Calculated properties

1. ZrCo2Zn (P4/mmm): r²SCAN plasma frequency 1.43 eV, root-mean-square Fermi velocity 3.87 ×10⁵ m/s, bulk resistivity × electron mean free path 96.8 ×10⁻¹⁶ Ω m², minimum plasma energy ħω_p 1.38 eV, highest plasma frequency ω_p in any direction 1.46 eV, figure of merit ρλ along the optimal transport axis 96.5 ×10⁻¹⁶ Ω m²